According to LDA, orthorhombic YTc4Si2 (yttrium technetium silicide) [Cmmm, #65] has a μ_s (repulsion due to spin fluctuations) of 0.16.
According to LDA, rhombohedral B1 H1 Pd3 [R3c, #161] has a μ_s (repulsion due to spin fluctuations) of 0.02.
According to LDA, monoclinic Ba4PbBi5 intermetallic [C2/m, #12] has a μ_s (repulsion due to spin fluctuations) of 0.08.